Simulation summary

formula, system, theory, shortest non-bonded adsorbate H to surface H distance [Å], largest adsorption-induced change in B-H bond length [Å]
B₂H₆ adsorbate on Si(111) with a complete Si–CH₃ termination layer, "coverage 0.87 per nm², intact", r2SCAN+rVV10, 2.36, 0.003